compound, space group, case, theory, remark, result, experiment
(11-20) CaHSBr surface, P63mc, slab thickness = 10.8 Å, HSE06, -, surface energy 0.3 J/m2, -
La9Ga4, I4/m, "(110) surface, 8.6 Å film", optB88-vdW, -, calculated VBM–CBM gap 0.0 eV, -
Ba6ScAl3O12 (barium scandium aluminum oxide), Amm2, -, SevenNet-0 (machine-learned potential), -, highest Gamma-point phonon wavenumber of the calculated cell 659.2 1/cm, -
Nb4AlC2As, P-6m2, "neutral Nb vacancy (site 1 of 2), 32-atom cell", PBEsol, -, average DOS within approximately ±0.4 eV of the Fermi level 0.383 states/eV per atom, -
Cr3As (chromium arsenide), Pm-3n, "neutral chromium monovacancy (V_Cr), 32 atoms/cell", PBEsol, -, average displacement of first-nearest-neighbor atoms away from the defect site -0.028 Å; displacement d_max of the most displaced host atom 0.115 Å, -
B20 nickel monosilicide, P213, "magnesium at the nickel position (Mg_Ni), sublattice concentration 1/16", HSE06, -, average DOS within approximately ±0.4 eV of the Fermi level 0.285 states/eV per atom, -
vanadium monoboride (VB), I41/amd, "(110) surface plane, slab thickness = 4.2 Å", PBEsol, -, electron work function 4.7 eV, -
Cs2Te3 (cesium telluride), Immm, "(100) surface plane, slab thickness = 4.4 Å", r²SCAN, -, mean nearest-neighbour distance 3.175 Å; distance between the top and bottom atomic planes of the slab 2.591 Å; shortest interatomic distance 2.763 Å, -
stannite copper zinc germanium sulfide, I-42m, "iron at the copper position (Fe_Cu), sublattice concentration 1/10", r²SCAN, -, calculated widest gap in the density of states around EF 0.247 eV; calculated energy gap between occupied and unoccupied states 0.144 eV, "undoped Cu2ZnGeS4 (stannite, I-42m): band gap 2.25 eV (300 K, direct)"
NiSeS, R-3m, -, rVV10, -, bulk modulus K 65 GPa, -
Ni5As2 (nickel arsenide), Ibam, -, HSE12s, -, average DOS within approximately ±0.4 eV of the Fermi level 0.357 states/eV per atom, -
(100) intermetallic Y3Sn7 surface, Cmmm, slab thickness = 4.4 Å, HSE06, doubtful: it includes the strain energy of another functional's geometry, surface energy 0.8 J/m2, -
chalcopyrite-type zinc germanium phosphide, -, -, HSE06, -, calculated widest gap in the density of states around EF 1.933 eV; calculated energy gap between occupied and unoccupied states 1.933 eV, "band gap 2.2 eV (chalcopyrite, 298 K)"
Zr2GaN (zirconium gallium nitride), R3m, "neutral zirconium monovacancy (V_Zr) (site 1 of 2), 28 atoms/cell", r²SCAN+D3(BJ), -, average DOS within approximately ±0.4 eV of the Fermi level 0.377 states/eV per atom, -
Hf3AlC (hafnium aluminum carbide), Cmcm, "sulfur at the carbon position (S_C), sublattice concentration 1/6", r²SCAN, -, average DOS within approximately ±0.4 eV of the Fermi level 0.504 states/eV per atom, -
(010) Pb2MgSSe2 surface, Imm2, slab thickness = 5.9 Å, PBEsol, -, calculated minimum direct band gap 1.451 eV, -
(110) intermetallic V3Ru surface, Fm-3m, slab thickness = 8.4 Å, HISS, doubtful: it includes the strain energy of another functional's geometry, surface energy 3.2 J/m2, -
ordered CdS0.5Se0.5, I41/amd, "neutral interstitial cadmium (Cd_i), 32-atom simulation cell, with respect to the elemental phases", PBEsol, -, defect formation enthalpy ΔHf 1.5 eV, -
(11-20) Ti2PBi surface, P63/mmc, slab thickness = 3.6 Å, r²SCAN, -, electron work function 4.7 eV, -
SnPt2Se6 (tin platinum selenide), P-31m, "ultrathin sheet, 1 ML", mBEEF, -, conduction band minimum below the vacuum level 4.3 eV, -
ordered Sc0.25Al0.75N, Amm2, "neutral oxygen interstitial defect (O_i), 64-atom simulation cell, with respect to the elemental phases", HSE06, -, defect formation enthalpy ΔHf 0.2 eV, -
intermetallic Ru4FeGa5, P4/mmm, -, LDA, -, average DOS within approximately ±0.2 eV of the Fermi level 0.926 states/eV per atom; degree of spin polarisation around EF -17.30 %; largest on-site spin moment 1.157 μB, -
(001) intermetallic VPd surface, P4/nmm, slab thickness = 11.9 Å, HSE06, doubtful: it includes the strain energy of another functional's geometry, surface energy 1.7 J/m2, -
Fe2Co3Ga, P-3m1, "(10-10) surface, 3.4 Å film", HSE06, doubtful: it includes the strain energy of another functional's geometry, surface energy 2.3 J/m2, -
Ti6GaN, -, "(11-20) film, about 12 Å thick (on the ordered crystal's own axes), with Hf for the outermost Ti", LDA, -, electron work function 3.8 eV, -
BaAlSiF, P4/nmm, "(100) surface, 8.4 Å film", HSE06, -, calculated minimum direct band gap 0.509 eV, -
D019 GaFe3, P63/mmc, "copper at the iron position (Cu_Fe), sublattice concentration 1/18", PBEsol, -, average DOS within approximately ±0.4 eV of the Fermi level 0.785 states/eV per atom; degree of spin polarisation around EF -13.93 %; M_tot per cell 36.26 μB; largest on-site spin moment 2.238 μB, -
SrLaAg2Ge2, P-3m1, "(11-20) surface, 6.8 Å film", PBEsol, -, surface energy 1.2 J/m2, -
Zr2Ti6Si7Ge, Cm, "neutral Zr-on-Ti antisite (site 3 of 5), 32-atom cell", r²SCAN, -, average displacement of first-nearest-neighbor atoms away from the defect site 0.052 Å; displacement d_max of the most displaced host atom 0.078 Å, -
Ga3In5Te2Se6, P3m1, "neutral gallium antisite on the indium site (Ga_In) (site 5 of 5), 48 atoms/cell", HSE06+D3(BJ), -, calculated widest gap in the density of states around EF 0.722 eV; calculated energy gap between occupied and unoccupied states 0.722 eV, -
BaSrAg2P2 (barium strontium silver phosphide), P-3m1, "sulfur at the phosphorus position (S_P), sublattice concentration 1/8", r²SCAN+rVV10, -, energy of substitution -0.5 eV, -
intermetallic Mg4Ag3Sn, R-3m, -, PBEsol, -, average DOS within approximately ±0.4 eV of the Fermi level 0.280 states/eV per atom, -